First-principles data

In5 P2 Sb3(010) surface (Immm), film 5.8 angstroms in thickness by HSE (remark: doubtful: it includes the strain energy of another functional's geometry) => surface energy γ 0.3 J/m²
In1 Rh8(110) surface (I4/mmm), film 11.5 angstroms in thickness by LDA => surface energy γ 3.1 J/m²
Au4 Sc5 Zr1(110) surface (P4/mmm), film 9.4 angstroms in thickness by r²SCAN => surface energy γ 1.2 J/m²
Au4 Rh1 Y5(110) surface (P4/mmm), film 9.9 angstroms in thickness by r²SCAN+D3(BJ)+SOC (remark: doubtful: it includes the strain energy of another functional's geometry) => surface energy γ 1.3 J/m²
Nb2VAu2 (I4/mmm), (001) surface, 7.6 Å film by r²SCAN => surface energy γ 1.6 J/m²
Ag1 Sr8(100) surface (I4/mmm), film 20.5 angstroms in thickness by optB88-vdW (remark: doubtful: it includes the strain energy of another functional's geometry) => surface energy γ 0.4 J/m²
Ba1 Cu2 P2(100) surface (P4/nmm), film 6.3 angstroms in thickness by r²SCAN => surface energy γ 0.8 J/m²
Ag3 Au2 Y3(10-10) surface (P-62m), film 19.1 angstroms in thickness by PET-OMat-S (machine-learned potential) => surface energy γ 1.2 J/m²